crystal & system & functional & remark & result \\
\hline
gas-phase ligand exchange between SnH(CH$_3$)$_3$ and BH$_3$ to form SnH$_2$(CH$_3$)$_2$ and BH$_2$CH$_3$ & - & transition-state theory with Eckart tunneling on PBE0-D3(BJ)//ωB97X-D3(BJ) & not checked against measurements & log₁₀ of the rate coefficient in cm³ molecule⁻¹ s⁻¹ at 100 °C in the high-pressure limit -15.4; log₁₀ of the rate coefficient in cm³ molecule⁻¹ s⁻¹ at 200 °C in the high-pressure limit -14.9; log₁₀ of the rate coefficient in cm³ molecule⁻¹ s⁻¹ at 300 °C in the high-pressure limit -14.5; log₁₀ of the rate coefficient in cm³ molecule⁻¹ s⁻¹ at 400 °C in the high-pressure limit -14.3 \\
reaction of Ta(CH$_3$O)$_2$Br$_3$ with CH$_3$OH to form Ta(CH$_3$O)$_3$Br$_2$ and HBr in the gas phase & - & transition-state theory with Eckart tunneling on PBE0-D3(BJ)//ωB97X-D3(BJ) & the same calculation in ωB97M-V missed its lab check on rates & log₁₀ of the rate coefficient in cm³ molecule⁻¹ s⁻¹ at 100 °C in the high-pressure limit -14.8; log₁₀ of the rate coefficient in cm³ molecule⁻¹ s⁻¹ at 200 °C in the high-pressure limit -14.8; log₁₀ of the rate coefficient in cm³ molecule⁻¹ s⁻¹ at 300 °C in the high-pressure limit -14.7; log₁₀ of the rate coefficient in cm³ molecule⁻¹ s⁻¹ at 400 °C in the high-pressure limit -14.6 \\
reaction of Ti(OH)$_2$Cl$_2$ with H$_2$O to form Ti(OH)$_3$Cl and HCl in the gas phase & - & transition-state theory with Eckart tunneling on ωB97M-V//ωB97X-D3(BJ) & this method missed its lab check on rates & log₁₀ of the rate coefficient in cm³ molecule⁻¹ s⁻¹ at 100 °C in the high-pressure limit -17.5; log₁₀ of the rate coefficient in cm³ molecule⁻¹ s⁻¹ at 200 °C in the high-pressure limit -16.7; log₁₀ of the rate coefficient in cm³ molecule⁻¹ s⁻¹ at 300 °C in the high-pressure limit -16.1; log₁₀ of the rate coefficient in cm³ molecule⁻¹ s⁻¹ at 400 °C in the high-pressure limit -15.6 \\
reaction of SnCl$_2$ with HI to form SnClI and HCl in the gas phase & - & transition-state theory with Eckart tunneling on ωB97M-V//ωB97X-D3(BJ) & this method missed its lab check on rates; overstated, as the saddle lies below the reactants & log₁₀ of the rate coefficient in cm³ molecule⁻¹ s⁻¹ at 100 °C in the high-pressure limit -13.0; log₁₀ of the rate coefficient in cm³ molecule⁻¹ s⁻¹ at 200 °C in the high-pressure limit -13.0; log₁₀ of the rate coefficient in cm³ molecule⁻¹ s⁻¹ at 300 °C in the high-pressure limit -13.0; log₁₀ of the rate coefficient in cm³ molecule⁻¹ s⁻¹ at 400 °C in the high-pressure limit -12.9 \\
gas-phase reaction WO(OH)3Cl + H2O → WO(OH)4 + HCl & - & transition-state theory with Eckart tunneling on PBE0-D3(BJ)//ωB97X-D3(BJ) & the same calculation in ωB97M-V missed its lab check on rates & log₁₀ of the rate coefficient in cm³ molecule⁻¹ s⁻¹ at 100 °C in the high-pressure limit -14.6; log₁₀ of the rate coefficient in cm³ molecule⁻¹ s⁻¹ at 200 °C in the high-pressure limit -14.4; log₁₀ of the rate coefficient in cm³ molecule⁻¹ s⁻¹ at 300 °C in the high-pressure limit -14.3; log₁₀ of the rate coefficient in cm³ molecule⁻¹ s⁻¹ at 400 °C in the high-pressure limit -14.2 \\
gas-phase ligand exchange between SiHCl(CH$_2$CH$_3$)$_2$ and Zn(C$_2$H$_5$)$_2$ to form SiH(CH$_2$CH$_3$)$_3$ and Zn(C$_2$H$_5$)Cl & - & transition-state theory with Eckart tunneling on ωB97M-V//ωB97X-D3(BJ) & not checked against measurements & log₁₀ of the rate coefficient in cm³ molecule⁻¹ s⁻¹ at 100 °C in the high-pressure limit -30.8; log₁₀ of the rate coefficient in cm³ molecule⁻¹ s⁻¹ at 200 °C in the high-pressure limit -27.8; log₁₀ of the rate coefficient in cm³ molecule⁻¹ s⁻¹ at 300 °C in the high-pressure limit -25.8; log₁₀ of the rate coefficient in cm³ molecule⁻¹ s⁻¹ at 400 °C in the high-pressure limit -24.4 \\
gas-phase ligand exchange Ru(CH3)Cp(CO)2 + SiH3N(CH3)2 → Ru(N(CH3)2)Cp(CO)2 + SiH3CH3 & - & transition-state theory with Eckart tunneling on PW6B95-D3(BJ)//ωB97X-D3(BJ) & not checked against measurements & log₁₀ of the rate coefficient in cm³ molecule⁻¹ s⁻¹ at 100 °C in the high-pressure limit -50.7; log₁₀ of the rate coefficient in cm³ molecule⁻¹ s⁻¹ at 200 °C in the high-pressure limit -43.5; log₁₀ of the rate coefficient in cm³ molecule⁻¹ s⁻¹ at 300 °C in the high-pressure limit -38.8; log₁₀ of the rate coefficient in cm³ molecule⁻¹ s⁻¹ at 400 °C in the high-pressure limit -35.5 \\
gas-phase reaction between VOCl$_3$ and SiCl$_2$ yielding the insertion product VO(SiCl$_3$)Cl$_2$ & - & transition-state theory with Eckart tunneling on r²SCAN-D4//ωB97X-D3(BJ) & the same calculation in ωB97M-V missed its lab check on rates; part of the path wasn't followed, so the barrier may be higher; overstated, as the saddle lies below the reactants; may be far slower at low pressure & log₁₀ of the rate coefficient in cm³ molecule⁻¹ s⁻¹ at 100 °C in the high-pressure limit -14.0; log₁₀ of the rate coefficient in cm³ molecule⁻¹ s⁻¹ at 200 °C in the high-pressure limit -14.1; log₁₀ of the rate coefficient in cm³ molecule⁻¹ s⁻¹ at 300 °C in the high-pressure limit -14.2; log₁₀ of the rate coefficient in cm³ molecule⁻¹ s⁻¹ at 400 °C in the high-pressure limit -14.3 \\
reaction of GeCl$_3$F with HF to form GeCl$_2$F$_2$ and HCl in the gas phase & - & transition-state theory with Eckart tunneling on ωB97M-V//ωB97X-D3(BJ) & this method missed its lab check on rates & log₁₀ of the rate coefficient in cm³ molecule⁻¹ s⁻¹ at 100 °C in the high-pressure limit -27.2; log₁₀ of the rate coefficient in cm³ molecule⁻¹ s⁻¹ at 200 °C in the high-pressure limit -24.2; log₁₀ of the rate coefficient in cm³ molecule⁻¹ s⁻¹ at 300 °C in the high-pressure limit -22.3; log₁₀ of the rate coefficient in cm³ molecule⁻¹ s⁻¹ at 400 °C in the high-pressure limit -20.9 \\
reaction of NbCl$_5$ with CH$_3$CH$_2$OH to form Nb(CH$_3$CH$_2$O)Cl$_4$ and HCl in the gas phase & - & transition-state theory with Eckart tunneling on ωB97M-V//ωB97X-D3(BJ) & this method missed its lab check on rates; overstated, as the saddle lies below the reactants & log₁₀ of the rate coefficient in cm³ molecule⁻¹ s⁻¹ at 100 °C in the high-pressure limit -13.7; log₁₀ of the rate coefficient in cm³ molecule⁻¹ s⁻¹ at 200 °C in the high-pressure limit -13.9; log₁₀ of the rate coefficient in cm³ molecule⁻¹ s⁻¹ at 300 °C in the high-pressure limit -13.9; log₁₀ of the rate coefficient in cm³ molecule⁻¹ s⁻¹ at 400 °C in the high-pressure limit -14.0 \\
gas-phase ligand exchange between GeH$_3$CH$_3$ and Al(CH$_3$)$_3$ to form GeH$_2$(CH$_3$)$_2$ and AlH(CH$_3$)$_2$ & - & transition-state theory with Eckart tunneling on CCSD(T)//ωB97X-D3(BJ) & not checked against measurements; its basis overbinds saddles with such heavy atoms, so the barrier is probably too low & log₁₀ of the rate coefficient in cm³ molecule⁻¹ s⁻¹ at 100 °C in the high-pressure limit -30.0; log₁₀ of the rate coefficient in cm³ molecule⁻¹ s⁻¹ at 200 °C in the high-pressure limit -26.7; log₁₀ of the rate coefficient in cm³ molecule⁻¹ s⁻¹ at 300 °C in the high-pressure limit -24.6; log₁₀ of the rate coefficient in cm³ molecule⁻¹ s⁻¹ at 400 °C in the high-pressure limit -23.0 \\
gas-phase abstraction Ta((CH3)3CN)(N(CH3)2)3 + OH → Ta(CH3C(CH2)(CH3)N)(N(CH3)2)3 + H2O & - & transition-state theory with Eckart tunneling on PW6B95-D3(BJ)//ωB97X-D3(BJ) & not checked against measurements; overstated, as the saddle lies below the reactants; the pair may be trapped as a complex & log₁₀ of the rate coefficient in cm³ molecule⁻¹ s⁻¹ at 100 °C in the high-pressure limit -11.2; log₁₀ of the rate coefficient in cm³ molecule⁻¹ s⁻¹ at 200 °C in the high-pressure limit -11.6; log₁₀ of the rate coefficient in cm³ molecule⁻¹ s⁻¹ at 300 °C in the high-pressure limit -11.8; log₁₀ of the rate coefficient in cm³ molecule⁻¹ s⁻¹ at 400 °C in the high-pressure limit -11.9 \\
the gas-phase protolysis WBr3I2 + HI → WBr2I3 + HBr & - & transition-state theory with Eckart tunneling on PBE0-D3(BJ)//ωB97X-D3(BJ) & the same calculation in ωB97M-V missed its lab check on rates; strong spin-orbit coupling is left out & log₁₀ of the rate coefficient in cm³ molecule⁻¹ s⁻¹ at 100 °C in the high-pressure limit -14.8; log₁₀ of the rate coefficient in cm³ molecule⁻¹ s⁻¹ at 200 °C in the high-pressure limit -14.6; log₁₀ of the rate coefficient in cm³ molecule⁻¹ s⁻¹ at 300 °C in the high-pressure limit -14.5; log₁₀ of the rate coefficient in cm³ molecule⁻¹ s⁻¹ at 400 °C in the high-pressure limit -14.3 \\
reaction of Rh(CH$_2$CHCH$_2$)$_3$ with PH$_3$ to form Rh(CH$_2$CHCH$_2$)$_2$(PH$_2$) and CH$_3$CHCH$_2$ in the gas phase & - & transition-state theory with Eckart tunneling on PBE0-D3(BJ)//ωB97X-D3(BJ) & the same calculation in ωB97M-V missed its lab check on rates & log₁₀ of the rate coefficient in cm³ molecule⁻¹ s⁻¹ at 100 °C in the high-pressure limit -16.4; log₁₀ of the rate coefficient in cm³ molecule⁻¹ s⁻¹ at 200 °C in the high-pressure limit -16.0; log₁₀ of the rate coefficient in cm³ molecule⁻¹ s⁻¹ at 300 °C in the high-pressure limit -15.6; log₁₀ of the rate coefficient in cm³ molecule⁻¹ s⁻¹ at 400 °C in the high-pressure limit -15.4 \\
reaction of Al(CH$_3$O)(CH$_3$)Cl with CH$_3$OH to form Al(CH$_3$O)$_2$Cl and CH$_4$ in the gas phase & - & transition-state theory with Eckart tunneling on PW6B95-D3(BJ)//ωB97X-D3(BJ) & the same calculation in ωB97M-V missed its lab check on rates; overstated, as the saddle lies below the reactants & log₁₀ of the rate coefficient in cm³ molecule⁻¹ s⁻¹ at 100 °C in the high-pressure limit -13.4; log₁₀ of the rate coefficient in cm³ molecule⁻¹ s⁻¹ at 200 °C in the high-pressure limit -13.7; log₁₀ of the rate coefficient in cm³ molecule⁻¹ s⁻¹ at 300 °C in the high-pressure limit -13.8; log₁₀ of the rate coefficient in cm³ molecule⁻¹ s⁻¹ at 400 °C in the high-pressure limit -13.8 \\
gas-phase reaction MoOF4 + (CH3)2NNH2 → MoO(CH3N(CH3)NH)F3 + HF & - & transition-state theory with Eckart tunneling on r²SCAN-D4//ωB97X-D3(BJ) & the same calculation in ωB97M-V missed its lab check on rates; overstated, as the saddle lies below the reactants & log₁₀ of the rate coefficient in cm³ molecule⁻¹ s⁻¹ at 100 °C in the high-pressure limit -11.2; log₁₀ of the rate coefficient in cm³ molecule⁻¹ s⁻¹ at 200 °C in the high-pressure limit -12.1; log₁₀ of the rate coefficient in cm³ molecule⁻¹ s⁻¹ at 300 °C in the high-pressure limit -12.7; log₁₀ of the rate coefficient in cm³ molecule⁻¹ s⁻¹ at 400 °C in the high-pressure limit -13.0 \\
reaction of Ta(OH)$_2$Cl$_3$ with H$_2$O to form Ta(OH)$_3$Cl$_2$ and HCl in the gas phase & - & transition-state theory with Eckart tunneling on r²SCAN-D4//ωB97X-D3(BJ) & the same calculation in ωB97M-V missed its lab check on rates & log₁₀ of the rate coefficient in cm³ molecule⁻¹ s⁻¹ at 100 °C in the high-pressure limit -12.8; log₁₀ of the rate coefficient in cm³ molecule⁻¹ s⁻¹ at 200 °C in the high-pressure limit -12.9; log₁₀ of the rate coefficient in cm³ molecule⁻¹ s⁻¹ at 300 °C in the high-pressure limit -13.0; log₁₀ of the rate coefficient in cm³ molecule⁻¹ s⁻¹ at 400 °C in the high-pressure limit -13.0 \\
gas-phase ligand exchange between SiH$_3$I and AlH$_3$ to form SiH$_4$ and AlH$_2$I & - & transition-state theory with Eckart tunneling on PBE0-D3(BJ)//ωB97X-D3(BJ) & not checked against measurements & log₁₀ of the rate coefficient in cm³ molecule⁻¹ s⁻¹ at 100 °C in the high-pressure limit -12.1; log₁₀ of the rate coefficient in cm³ molecule⁻¹ s⁻¹ at 200 °C in the high-pressure limit -12.2; log₁₀ of the rate coefficient in cm³ molecule⁻¹ s⁻¹ at 300 °C in the high-pressure limit -12.2; log₁₀ of the rate coefficient in cm³ molecule⁻¹ s⁻¹ at 400 °C in the high-pressure limit -12.2 \\
reaction Ti(CH$_3$)Cl$_3$(g) + SiH$_2$Cl$_2$(g) → Ti(SiHCl$_2$)Cl$_3$(g) + CH$_4$(g) & - & transition-state theory with Eckart tunneling on ωB97M-V//ωB97X-D3(BJ) & not checked against measurements & log₁₀ of the rate coefficient in cm³ molecule⁻¹ s⁻¹ at 100 °C in the high-pressure limit -31.5; log₁₀ of the rate coefficient in cm³ molecule⁻¹ s⁻¹ at 200 °C in the high-pressure limit -28.2; log₁₀ of the rate coefficient in cm³ molecule⁻¹ s⁻¹ at 300 °C in the high-pressure limit -25.9; log₁₀ of the rate coefficient in cm³ molecule⁻¹ s⁻¹ at 400 °C in the high-pressure limit -24.3 \\
the gas-phase ligand exchange MoHF5 + SiH4 → MoH2F4 + SiH3F & - & transition-state theory with Eckart tunneling on PBE0-D3(BJ)//ωB97X-D3(BJ) & not checked against measurements; a lower saddle may exist & log₁₀ of the rate coefficient in cm³ molecule⁻¹ s⁻¹ at 100 °C in the high-pressure limit -21.7; log₁₀ of the rate coefficient in cm³ molecule⁻¹ s⁻¹ at 200 °C in the high-pressure limit -19.9; log₁₀ of the rate coefficient in cm³ molecule⁻¹ s⁻¹ at 300 °C in the high-pressure limit -18.8; log₁₀ of the rate coefficient in cm³ molecule⁻¹ s⁻¹ at 400 °C in the high-pressure limit -17.9 \\
gas-phase abstraction pathway from B(CH$_3$)$_3$ + Cl to B(CH$_2$)(CH$_3$)$_2$ + HCl & - & transition-state theory with Eckart tunneling on CCSD(T)//ωB97X-D3(BJ) & this method's rates of abstraction were about tenfold off measurements; a lower saddle may exist; overstated, as the saddle lies below the reactants & log₁₀ of the rate coefficient in cm³ molecule⁻¹ s⁻¹ at 100 °C in the high-pressure limit -10.4; log₁₀ of the rate coefficient in cm³ molecule⁻¹ s⁻¹ at 200 °C in the high-pressure limit -10.5; log₁₀ of the rate coefficient in cm³ molecule⁻¹ s⁻¹ at 300 °C in the high-pressure limit -10.6; log₁₀ of the rate coefficient in cm³ molecule⁻¹ s⁻¹ at 400 °C in the high-pressure limit -10.6 \\
the gas-phase silylation Hf(N(CH3)2)3Cp + SiH4 → Hf(N(CH3)2)2(SiH3)Cp + HN(CH3)2 & - & transition-state theory with Eckart tunneling on r²SCAN-D4//ωB97X-D3(BJ) & not checked against measurements & log₁₀ of the rate coefficient in cm³ molecule⁻¹ s⁻¹ at 100 °C in the high-pressure limit -30.3; log₁₀ of the rate coefficient in cm³ molecule⁻¹ s⁻¹ at 200 °C in the high-pressure limit -26.8; log₁₀ of the rate coefficient in cm³ molecule⁻¹ s⁻¹ at 300 °C in the high-pressure limit -24.5; log₁₀ of the rate coefficient in cm³ molecule⁻¹ s⁻¹ at 400 °C in the high-pressure limit -22.8 \\
gas-phase ligand exchange Ir(EtCp)(cod) + AlH3 → IrH(cod) + AlH2(EtCp) & cod: 1,5-cyclooctadiene & transition-state theory with Eckart tunneling on PBE0-D3(BJ)//ωB97X-D3(BJ) & not checked against measurements; in ωB97M-V at 300 °C it's limited by the products' separation, so only an upper bound; one step's saddle wasn't found in DFT & log₁₀ of the rate coefficient in cm³ molecule⁻¹ s⁻¹ at 100 °C in the high-pressure limit -26.5; log₁₀ of the rate coefficient in cm³ molecule⁻¹ s⁻¹ at 200 °C in the high-pressure limit -22.2; log₁₀ of the rate coefficient in cm³ molecule⁻¹ s⁻¹ at 300 °C in the high-pressure limit -19.3; log₁₀ of the rate coefficient in cm³ molecule⁻¹ s⁻¹ at 400 °C in the high-pressure limit -17.4 \\
the gas-phase ligand exchange AlCl3 + SiH(CH3)3 → AlHCl2 + SiCl(CH3)3 & - & transition-state theory with Eckart tunneling on PW6B95-D3(BJ)//ωB97X-D3(BJ) & not checked against measurements & log₁₀ of the rate coefficient in cm³ molecule⁻¹ s⁻¹ at 400 °C in the high-pressure limit -17.5 \\